DFT results

Q: What does PBE give for Bi12Pd2Ba3 (#139)?
A: The cell volume per atom is 32.8 Å³ per atom.

Task: estimate the r2SCAN+rVV10 result for SnRa2K4As4 (#173).
Answer: heat of formation -0.82 eV/atom